Computed values

Within DFT (PBE), the neutral point defect V_Ga in ordered InAl0.5Ga0.5O3 (space group R3) (40-atom supercell, referenced to the pure elements) is found to have a formation energy E<sub>f</sub> of 8.42 eV.
Within DFT (LDA), a neutral Ga vacancy (next to 4 P) in In3Ga2P3As2 (space group Imm2) (30-atom cell) is found to have a calculated maximum gap around the Fermi energy of 0.428 eV and a calculated E<sub>LUMO</sub> − E<sub>HOMO</sub> of 0.000 eV.
Within DFT (r2SCAN), HfO<sub>8</sub>Si<sub>3</sub> (space group Immm, orthorhombic) is found to have a max. Γ phonon freq. (computed cell) of 963.4 cm^-1.
Within DFT (PBE), LuS<sub>2</sub>Sc (space group P4/mmm, tetragonal) is found to have a mean atomic volume of 18.7 A^3/atom.
Within PET-OMat-S (machine-learned potential), the (11-20) AuGeY surface (space group P6<sub>3</sub>mc, hexagonal) (8.9-Å-thick slab) is found to have a γ<sub>surf</sub> of 1.16 J/m^2.
The (0001) surface of CaMg2Sb2 (space group P-3m1) (15.2 Å film) was studied in HSE06@PBE, where its calculated minimum vertical band gap equals 2.237 eV.
A neutral W-on-Te antisite (site 1 of 4) in W3MoSe4Te4 (space group P3m1) (36-atom cell) was studied in rev-vdW-DF2, where its average displacement of first-nearest-neighbor atoms away from the defect site equals -0.190 Å and its maximum displacement of a host atom from its unrelaxed position equals 0.191 Å.
NbTa<sub>2</sub>Te<sub>6</sub> (space group C2/m, monoclinic) was studied in r²SCAN+rVV10, where its calculated energy gap equals 0.00 eV.
A neutral Ga vacancy in GaAlP2 (space group P3m1) (36-atom cell) was studied in DFT (PBE) (remark: doubtful: the moment doesn't fit the electron count, so bands are partly filled on this k-mesh), where its net spin magnetic moment per cell equals 1.5 μB and its largest on-site spin moment equals 0.264 μB.
The (110) surface of anatase HfO2 (space group I41/amd) (5.7 Å film) was studied in MACE-MPA-0+D3(BJ) (machine-learned potential), where its γ<sub>surf</sub> equals 1.70 J/m^2.
Within WC, the (0001) β-N<sub>4</sub>Si<sub>3</sub> surface (7.3-Å-thick slab) is found to have an E<sub>vac</sub> − E<sub>VBM</sub> of 5.75 eV.
KRb2Au3Sb2 (space group R-3m) was studied in PET-MAD-S 1.6 (machine-learned potential), where its c<sub>44</sub> equals 7.19 GPa, its max. Γ phonon freq. (computed cell) equals 182.8 cm^-1, its excess enthalpy over a mechanical mixture of R-3m Rb<sub>3</sub>Au<sub>3</sub>Sb<sub>2</sub> and R-3m K<sub>3</sub>Au<sub>3</sub>Sb<sub>2</sub> equals 17.43 meV per atom, its polycrystalline Poisson's ratio ν (Hill average) equals 0.369, its longitudinal acoustic velocity (polycrystalline average) equals 2.125 km s⁻¹ and its polycrystalline transverse sound velocity equals 0.970 km s⁻¹.
GaIn<sub>3</sub>Se<sub>4</sub> (space group Cm, monoclinic) was studied in PBEsol+D3 (remark: doubtful: it includes the strain energy of another functional's geometry), where its ΔH<sub>f</sub> equals -0.49 eV/atom.
IrO<sub>4</sub>Ti (space group Cmmm, orthorhombic) was studied in DFT (PBEsol), where its compression modulus equals 261 GPa.
Al<sub>3</sub>As<sub>3</sub>Bi<sub>2</sub>Ga<sub>3</sub>Sb (space group Cm, monoclinic) was studied in DFT (LDA) (remark: doubtful: it includes the strain energy of another functional's geometry), where its ΔH<sub>f</sub> equals -0.17 eV/atom.
Within DFT (PBEsol), SrCdF4 (space group R-3m) is found to have an a-axis length of 3.950 Å, a length of lattice vector c of 19.19 Å, a ρ of 5.302 g cm⁻³, an average nearest-neighbor distance of 2.357 Å and a shortest interatomic distance of 2.306 Å.